First-principles data

At the transition-state theory on rev-vdW-DF2//r²SCAN+rVV10 level, the reaction [C6H12BO2]* + MoCl5 → Cl* + [C6H12BO2]MoCl4* at a full inhibitor layer of pinacolborane (bound by HBpin → BC6H12O2* + ½ H2; 2.6 per nm²) on clean (110) facet of Mo (1.54 nm² periodic slab, gas held at 10 Pa) (remark: not checked against measurements; each molecule is taken to wait as the bound ion; from a constrained structure, not a true saddle; its electronic state is in doubt; the top is only an upper limit; the top may be a constrained point on the way into the layer; with estimated vibrations) shows a common logarithm of the rate coefficient for the reverse process (per second) at 400 °C of -2.8.
At the transition-state theory on HSE06-D3(BJ)//r²SCAN+rVV10 level, the reaction O-H* + HfCl4 → O-HfCl3* + HCl at a full inhibitor layer of dichlorodimethylsilane (bound by SiMe2Cl2 + H* → SiC2H6Cl* + HCl; 3.3 per nm²) on amorphous HfO2 with 6.7 OH per nm² (1.19 nm² cell, gas at 10 Pa) (remark: not checked against measurements; one patch of a glass that a learned potential made; with estimated vibrations) shows an Arrhenius Ea of the reaction from the adsorbed state at 250 °C of 2.09 eV, a log10 of the forward rate constant from the adsorbed state (s⁻¹) at 250 °C of -7.0, a common logarithm of the rate coefficient for the reverse process (per second) at 250 °C of -1.5, a kB T² d ln k_des/dT for the gaseous product at 250 °C of 0.19 eV, a log10 of the desorption rate constant of the gaseous product in s⁻¹ at 250 °C of 12.4 and a log10 γ (γ = reaction probability per collision) at 250 °C of -17.0.